DFT results

crystal  case  theory  electron work function [eV]
(001) pyrite-type palladium diarsenide surface  8.9-Å-thick slab  DFT-PBE  4.69